## CCCHCHCO adsorbate on Ir(100)
rev-vdW-DF2 results
net Bader charge of the adsorbate: -0.67 e
adsorption-induced work function change at a coverage of one adsorbate per 1.19 nm²: -0.19 eV
highest adsorbate normal-mode frequency (harmonic approximation): 3038 cm^-1